1. ordered Hf₀.₅Ti₀.₅O₂ (Pc): mBJ computed minimum direct energy gap 3.909 eV
2. Mn2Ni4InSb (R-3m), +1% biaxial strain in the (0001) plane, other dimensions held: PBE ⟨d_NN⟩ 2.608 angstrom, smallest first-neighbour distance of manganese 2.611 angstrom, longest Mn–X distance (X = first-shell neighbor) 3.090 angstrom